Simulation summary

vdW-DF2 run on C20H14N2 [P-1], under 1 GPa finished: calculated smallest direct gap = 2.145 eV